Simulation summary

Compound  System  Theory  Remark  Shortest bond length Pd-Pd [Å]  Longest bond length Pd-Pd [Å]  Bond length Pd-O (to the adsorbate) [Å]
Pd(111) (clean surface)  surface Pd atom (bonded to 9 Pd, and to O of the adsorbate; 0.1 Å above the adsorbate-free surface's top heavy atom) beside the adsorbed product of the step MoO2Cl2 → MoO2Cl* + Cl*, adsorbed at an areal density of 0.95/nm²  r2SCAN+rVV10  the product may have lower forms  2.71  2.84  2.28